Simulation summary

r2SCAN gives Ca2Au2Hg3 in Cmmm a hyperbolic bandwidth of 0.00 eV and an average interband dielectric loss factor ε″ over the 800–2500 nm band of 39.
r2SCAN predicts that HfNi7As2 in I4/mmm has a hyperbolic bandwidth of 0.00 eV and an average interband dielectric loss factor ε″ over the 800–2500 nm band of 34.